## C$_{3}$In$_{2}$N$_{6}$ (space group R$\bar{3}$c)
r2SCAN shifted to the HSE06 gap results
n(E ⊥ c) at 589 nm: 1.76
c-axis refractive index at 589 nm: 2.48

## C$_{2}$FeO$_{6}$Tl$_{2}$ (space group C2/m)
HSE06 results
calculated energy band gap: 2.97 eV

## La4YTe5 (space group I4/mmm)
r2SCAN+rVV10 results
ε″ (interband, 0.5 eV): 26
ε″ (interband, 0.75 eV): 6.8
ε″ (interband, 1 eV): 3.7
ε″ (interband, 1.25 eV): 2.9
ε″ (interband, 1.5 eV): 3.0
ε″ (interband, 2 eV): 3.4

## As$_{2}$MgRa (space group Fmm2)
HSE06 results
calculated energy band gap: 0.00 eV

## CLYC (caesium lithium yttrium chloride)
r2SCAN+rVV10 results
dE_g/dP: -23.6 meV/GPa
calculated slope of E$_{g}$ versus the natural logarithm of volume: 0.62 eV
calculated slope of the minimum direct gap vs. ln(V/V$_{0}$): 0.62 eV
modulus of hydrostatic compression: 26.3 GPa

## La$_{3}$O$_{7}$Pt (space group Cmcm)
r2SCAN results
elastic stiffness C44: 36.1 GPa
elastic stiffness C55: 71.0 GPa
elastic stiffness C66: 60.6 GPa

## Ba$_{3}$Se$_{7}$Zr$_{2}$ (space group I4/mmm)
r2SCAN+rVV10 shifted to the HSE06 gap results
n$_{∞}$: 2.89
ε$_{∞}$: 8.33
589 nm refractive index: 3.50
Δn(λ → ∞): 0.054
Δn(589 nm): 0.127
energy at which direct absorption first reaches 1 per micrometre: 1.15 eV

## CoPt$_{3}$Sc$_{4}$ (space group I4/mmm)
r2SCAN results
plasma frequency: 4.62 eV
root mean square (RMS) electron velocity on the Fermi surface: 5.21 ×10⁵ m/s
ρλ: 13.0 ×10⁻¹⁶ Ω m²
ω$_{p}$,min: 4.35 eV
largest principal plasma frequency: 4.74 eV
resistivity–mean free path product along the best axis: 13.0 ×10⁻¹⁶ Ω m²

## AlAu$_{2}$CaIn (space group P4/nmm)
r2SCAN results
ε$_{1}$ at 633 nm: -15
imaginary permittivity ε″ at 633 nm: 19

## FeGeHf (space group I4/mmm)
r2SCAN results
bare intraband plasma frequency ħω_p: 3.93 eV
minimum principal-axis bare plasma energy ħω_p,min: 3.87 eV
lowest-energy plasmon: 18.30 eV
solar absorptivity of the opaque material: 47 %
fraction of daylight transmitted by a 10-nm-thick film: 29 %
width of the hyperbolic frequency range: 0.00 eV

## face-centered cubic argon
r2SCAN+rVV10 results
convex hull distance ΔE$_{hull}$: 0.0 meV atom⁻¹
cohesive energy E$_{c}$: 0.11 eV per atom
ρ: 1.90 g/cm³
observed: cohesive energy = 0.08 eV per atom (solid, at 0 K), density = 1.65 g/cm³ (solid, frozen solid)

## IrNi$_{6}$V (space group Amm2)
r2SCAN results
d$_{NN}$(Ni–Ni): 2.46 angstrom
closest V–Ir contact distance: 2.47 angstrom

## CuO$_{2}$Se$_{2}$Sr$_{2}$Zn (space group P3m1)
r2SCAN results
3d-projected electron count per Cu site in the occupied bands: 9.5
occupied Cu 3d band center relative to the Fermi level: -2.38 eV
3d-projected electron count per Zn site in the occupied bands: 10
occupied Zn 3d band center relative to the Fermi level: -6.13 eV
2p-projected electron count per O site in the occupied bands: 5.3
occupied O 2p band center relative to the Fermi level: -2.10 eV

## ordered Sr$_{0.5}$Ca$_{0.5}$Ga$_{2}$ (space group Immm)
r2SCAN results
ε$_{1}$ at 633 nm: -0.31
imaginary permittivity ε″ at 633 nm: 20

## MgMn$_{3}$Te$_{4}$ (space group P$\bar{4}$m2)
r2SCAN+rVV10 results
modulus of rigidity: 12.0 GPa
Young's modulus: 32.9 GPa
Poisson coefficient: 0.37
ρ: 4.61 g/cm³
modulus of hydrostatic compression: 41.3 GPa
A^U: 0.78

## HoLi$_{4}$Sc$_{3}$Se$_{8}$ (space group R$\bar{3}$m)
r2SCAN results
energy offset between the first and second valence bands: 0.00 eV